Simulation summary

DFT-r2SCAN run on reconstructed a-InGaZnO₄ surface with OH, further modified with 5.2 HF per nm², recoil ejection of ZnF from the surface, outward-normal kick to the whole ZnF group incl. shared ligands, 3 Zn-O, 1 Zn-F and 1 F-Zn bonds to the surface, Zn 3.80 Å below the highest atom, 1.16 nm² cell, 0 K (remark: a learned potential made the glass; on a coarse k-mesh that may miss the band edges) finished: theoretical band gap of the slab (before the kick) = 2.01 eV
DFT-r2SCAN run on AlN(0001) with a 75:25 NH₂/NH₃ termination of the top Al atoms, recoil ejection of NH2 from the surface, COM kick to NH₂ along the outward normal, 1 N-Al bond to slab, group's N at depth 0.57 Å from topmost atom, A_cell = 1.00 nm², T = 0 K (remark: on a coarse k-mesh that may miss the band edges) finished: theoretical band gap of the slab (before the kick) = 3.30 eV
DFT-r2SCAN run on fluorinated α-Al₂O₃(0001) slab with 15.3 nm⁻² bridging F, recoil ejection of AlF3 from the surface, AlF₃ with its shared ligands kicked outward normal to the surface, its Al bonded to 3 surface O atoms and its F atoms making 3 bonds to surface Al, Al 0.84 Å under the uppermost atom, 1.37 nm², 0 K (remark: on a coarse k-mesh that may miss the band edges) finished: theoretical band gap of the slab (before the kick) = 7.76 eV
DFT-r2SCAN run on bare bixbyite In2O3(111), recoil ejection of In from the surface, kick along the outward normal to the In atom, which has 5 In-O bonds to the surface and lies 0.87 Å below the highest atom, 1.78 nm² cell at 0 K (remark: on a coarse k-mesh that may miss the band edges) finished: theoretical band gap of the slab (before the kick) = 1.41 eV